Simulation summary

Formula, Symmetry, Method, Calculated minimum direct band gap [eV], ρ_calc [g/cc], Energy above the convex hull of competing phases [meV/atom], measured
HgI, P63/mmc, HSE06+D3, 1.73, 7.61, 40, "HgI (tetragonal, I4/mmm): density 7.7 g/cm³"